DFT results

At the r2SCAN+rVV10 level, Rb$_5$PdO$_2$I (P4/mmm) shows an energy above hull of 42 meV/atom, a cohesive energy of 2.86 eV/atom, a density of 3.96 g/cm³ and a formation energy with spin-orbit coupling of -1.104 eV/atom.
According to r2SCAN, HfRuRh$_2$B (P4/mmm) has a formation energy of -0.71 eV per atom.
At the r2SCAN+U shifted to the HSE06 gap level, Ba3Fe2TiO9 (P-3m1) shows a refractive index at long wavelengths of 2.59, an electronic permittivity of 6.70, a refractive index at 589 nm of 4.05, a birefringence at long wavelengths of 0.059, a birefringence at 589 nm of 0.031 and an onset of direct absorption at 1 per μm of 1.75 eV.
At the r2SCAN+rVV10 level, TaNiSe$_5$ (Cmcm) shows a plasma frequency of 3.05 eV, a rms Fermi velocity of 5.97 ×10⁵ m/s, a resistivity times mean free path of 33.9 ×10⁻¹⁶ Ω m², a lowest plasma frequency of 0.80 eV, a highest plasma frequency of 4.46 eV and a resistivity times mean free path along best axis of 17.2 ×10⁻¹⁶ Ω m².
At the r2SCAN level, MgPd$_2$Ga$_2$ (P4/mbm) shows a reflectance (450 nm) of 63 %, a reflectance (550 nm) of 62 %, a reflectance (633 nm) of 62 % and a reflectance (650 nm) of 62 %.
At the r2SCAN level, TaPd$_5$Ag$_2$ (I4/mmm) shows an interband ε2 (3 eV) of 19 and an interband ε2 (5 eV) of 6.3.
At the r2SCAN level, Sr$_8$Ru$_3$N$_8$ (C2/m) shows an elastic constant (C46) of 2.1 GPa.
According to r2SCAN, TaVPt$_2$ (P4/mmm) has a states at Fermi level with spin-orbit coupling of 0.67 per eV per atom and a cohesive energy with spin-orbit coupling of 6.28 eV/atom.
At the r2SCAN+rVV10 level, KSbCl$_4$ (C2/c) shows a theoretical least direct gap with spin-orbit coupling of 2.93 eV.
At the r2SCAN level, HoCr$_2$Al$_{20}$ (Fd$\bar{3}$m) shows an elastic constant (C11) of 164 GPa, an elastic constant (C12) of 56.9 GPa and an elastic constant (C44) of 60.2 GPa.
According to r2SCAN+rVV10, InI$_2$Br (P1) has a hole mass (at 7° from a) of 0.66 m_e, a hole mass (at 17° from the normal to the ac plane) of 1.8 m_e and a hole mass (normal to the ab plane) of 43 m_e.
According to r2SCAN, Ba$_8$SrAu$_5$ (C2/m) has a nearest neighbours (Ba–Au) of 3.26 Å and a nearest neighbours (Ba–Sr) of 4.71 Å.